First-principles data

At the DFT-HSE06 level, a (100)-oriented HfSi2Ti2 surface (space group P4/mbm) (6.9 Å thick) shows an E_vac − E_F of 3.97 eV.